Computed values

1. amorphous HfO2 with a surface OH density of 6.7 nm⁻², Cl atom (in ClF, which has no bond to the surface; bonded to F) of reacted ClF3 (split into ClF (with no bond to the surface) and 2 × F (on Hf)), coverage = 0.84/nm2: r²SCAN ΔSCF on r²SCAN+rVV10 geometries (remark: not checked against measurements; one small patch, and a learned potential made the glass; other products may be lower) Cl 2p3/2 initial-state shift vs. Cl bound to 3 F in ClF3(g) -5.68 eV